Calculated properties

1. Ta₂Co₃Sn, (10-10) surface slab, about 13 Å thick (on the ordered crystal's own axes), with Ir for the outermost Co: LDA mean density of states in a window of roughly ±0.2 eV centred on E_F 1.227 states/eV per atom